When the second transition state in the aqueous cleavage of the Si-C bond of SiF3-CH3 (a cluster model of a low-k organosilicate) by HF (6 further explicit waters, etchant at 1 mol/L, associative path; at this point: Si-O forms) is calculated with ωB97M-V/SMD//B3LYP-D4, the Wiberg bond order between the central Si and the leaving C is 0.76, the intrinsic atomic orbital (IAO) charge on the Si center is 1.91 e, the net atomic charge of the leaving C from IAO population analysis is -0.92 e and the Si-O Wiberg bond order (forming bond) is 0.15.
When the first intermediate in the aqueous cleavage of the Si-C bond of Si(CH2SiH3)2(OH)-CH2SiH3 (a cluster model of SiC or SiCO) by HF (3 further explicit waters, etchant at 1 mol/L, dissociative path; at this point: with the bond whole) is calculated with ωB97M-V/SMD//B3LYP-D4, the Wiberg bond order between the central Si and the leaving C is 0.16, the intrinsic atomic orbital (IAO) charge on the Si center is 1.69 e and the net atomic charge of the leaving C from IAO population analysis is -0.92 e.